First-principles data

the Ia-3 phase of In2O3 in which fluorine substitutes for 4.17% of the oxygen atoms (1.9×10²¹ dopants per cm³) (periodic dopants in charge state q = 0, undoped lattice parameters from r2SCAN, w/o SOC) was studied in r²SCAN (remark: not checked against measurements), where its Fermi energy measured from the bottom of the conduction band for rigid filling of the undoped host bands with as many electrons equals 1.691 eV and its density of states at the Fermi energy for a rigid-band model of the pristine host with equal electron density equals 2.4e+21 per eV per cm³.
Within TASK on r2SCAN geometries, Te-doped Si (Fd-3m, 3.12 at.% substitutional Te, 1.5×10²¹ cm⁻³) (periodic dopants in charge state q = 0, undoped lattice parameters from r2SCAN, w/o SOC) (remark: not checked against measurements) is found to have a penetration of the Fermi level into the conduction band of 0.565 eV.
4H-SiC (P63mc) with As on 2.78% of the C sites (1.3×10²¹ cm⁻³) (periodic array of neutral dopants, site beside 4 Si (hexagonal), at the undoped r2SCAN lattice, site symmetry 3m, no spin-orbit coupling) was studied in LAK on r2SCAN geometries (remark: not checked against measurements; another form is close in energy, and other methods may prefer it), where its height of the Fermi level above the conduction band bottom in the undoped crystal with the same free-electron density and a uniform neutralising background equals 0.372 eV.
Within HSE06 on r2SCAN geometries, β-Ga2O3:Hf (C2/m, [Hf] = 9.5×10²⁰ cm⁻³, on 2.5% of Ga sites) (neutral dopants periodically arranged on sites with 6-fold oxygen coordination, undoped lattice constants from r2SCAN, SOC omitted) (remark: not checked against measurements) is found to have a penetration of the Fermi level into the conduction band of 1.048 eV.
P42/mnm SnO2 with [W_Sn] = 1.1×10²¹ cm⁻³ (4.17% of Sn sites) (periodic dopants in charge state q = 0, undoped lattice parameters from r2SCAN, w/o SOC) was studied in LAK on r2SCAN geometries (remark: not checked against measurements; dopant states pin the Fermi level, so the carrier count is an estimate), where its penetration of the Fermi level into the conduction band equals 0.865 eV.
Within LAK on r2SCAN geometries, InGaZnO4:Si (R3m, 11.1% substitution on the In site, [Si] = 1.4×10²¹ cm⁻³) (crystal with separate Ga and Zn layers, neutral dopants in a periodic supercell, undoped r2SCAN lattice parameters, without SOC) (remark: not checked against measurements) is found to have a Fermi energy measured from the bottom of the conduction band for rigid filling of the undoped host bands with as many electrons of 1.309 eV and a density of states at the Fermi energy for a rigid-band model of the pristine host with equal electron density of 2.1e+21 per eV per cm³.
InGaZnO4:Al (R3m, 11.1% substitution on the Zn site, [Al] = 1.4×10²¹ cm⁻³) (crystal with separate Ga and Zn layers, neutral dopants in a periodic supercell, undoped r2SCAN lattice parameters, without SOC) was studied in r²SCAN (remark: not checked against measurements), where its height of the Fermi level above the conduction band bottom in the undoped crystal with the same free-electron density and a uniform neutralising background equals 1.344 eV.
Within TASK on r2SCAN geometries, Hf-substituted R3m InGaZnO4 (Zn-site fraction 6.25%, dopant density 7.7×10²⁰ cm⁻³) (crystal with separate Ga and Zn layers, neutral dopants in a periodic supercell, undoped r2SCAN lattice parameters, without SOC) (remark: not checked against measurements) is found to have a Fermi energy measured from the bottom of the conduction band for rigid filling of the undoped host bands with as many electrons of 1.326 eV and a density of states at the Fermi energy for a rigid-band model of the pristine host with equal electron density of 2.2e+21 per eV per cm³.
Within r²SCAN, InGaZnO4:Ta (R3m, 11.1% substitution on the Ga site, [Ta] = 1.4×10²¹ cm⁻³) (crystal with separate Ga and Zn layers, neutral dopants in a periodic supercell, undoped r2SCAN lattice parameters, without SOC) (remark: not checked against measurements) is found to have a penetration of the Fermi level into the conduction band of 1.800 eV.
InGaZnO4:Sn (R3m, 11.1% substitution on the In site, [Sn] = 1.4×10²¹ cm⁻³) (crystal with separate Ga and Zn layers, neutral dopants in a periodic supercell, undoped r2SCAN lattice parameters, without SOC) was studied in LAK on r2SCAN geometries (remark: not checked against measurements), where its penetration of the Fermi level into the conduction band equals 1.303 eV.
Within TASK on r2SCAN geometries, P6_3mc ZnO with a substitutional Zr_Zn concentration of 5.9×10²⁰ cm⁻³ (1.39% of Zn sites) (periodic dopants in charge state q = 0, undoped lattice parameters from r2SCAN, w/o SOC) (remark: not checked against measurements) is found to have a penetration of the Fermi level into the conduction band of 1.135 eV.
ZnO (P63mc) with F on 2.78% of the O sites (1.2×10²¹ cm⁻³) (periodic array of neutral dopants, at the undoped r2SCAN lattice, no spin-orbit coupling) was studied in TASK on r2SCAN geometries (remark: not checked against measurements), where its Fermi energy measured from the bottom of the conduction band for rigid filling of the undoped host bands with as many electrons equals 1.139 eV and its density of states at the Fermi energy for a rigid-band model of the pristine host with equal electron density equals 2e+21 per eV per cm³.
Si-substituted InP (F-43m, 1.56% Si occupancy on the In site, 3.1×10²⁰ cm⁻³) (periodically arranged neutral impurities, cell dimensions from r2SCAN+rVV10 for the undoped crystal, no spin-orbit interaction) was studied in TASK on r2SCAN geometries (remark: not checked against measurements; the band is ill-defined at some k-points; the Fermi level is uncertain; the sampled k-points may miss some valleys), where its penetration of the Fermi level into the conduction band equals 0.681 eV.
Within LAK on r2SCAN geometries, InP (F-43m) with S on 1.56% of the P sites (3.1×10²⁰ cm⁻³) (periodic array of neutral dopants, at the undoped r2SCAN+rVV10 lattice, no spin-orbit coupling) (remark: not checked against measurements) is found to have a Fermi energy measured from the bottom of the conduction band for rigid filling of the undoped host bands with as many electrons of 0.729 eV and a density of states at the Fermi energy for a rigid-band model of the pristine host with equal electron density of 2.4e+21 per eV per cm³.
Within LAK on r2SCAN geometries, Si3Ge (P-4m2) with a substitutional As concentration of 7.5×10²⁰/cm³ (2.08% of Si lattice sites) (ordered alloy, periodic array of neutral dopants, site beside 2 Si and 2 Ge, at the undoped r2SCAN lattice, site symmetry mm2, no spin-orbit coupling) (remark: not checked against measurements; another form is close in energy, and other methods may prefer it; the sampled k-points may miss some valleys) is found to have a height of the Fermi level above the conduction band bottom in the undoped crystal with the same free-electron density and a uniform neutralising background of 0.359 eV.
Within LAK on r2SCAN geometries, Ge-substituted R3m InGaZnO4 (Zn-site fraction 6.25%, dopant density 7.7×10²⁰ cm⁻³) (crystal with separate Ga and Zn layers, neutral dopants in a periodic supercell, undoped r2SCAN lattice parameters, without SOC) (remark: not checked against measurements) is found to have a penetration of the Fermi level into the conduction band of 1.392 eV.